Calculated properties

- FeYBN (P4/nmm, #129): r2SCAN mean atoms-in-molecules (AIM) charge on Y 1.93 e, mean atoms-in-molecules (AIM) charge on Fe 0.07 e, mean atoms-in-molecules (AIM) charge on B 0.14 e, mean atoms-in-molecules (AIM) charge on N -2.14 e
- D019 YAl3 (P63/mmc): r2SCAN mean atoms-in-molecules (AIM) charge on Y 1.43 e, mean atoms-in-molecules (AIM) charge on Al -0.48 e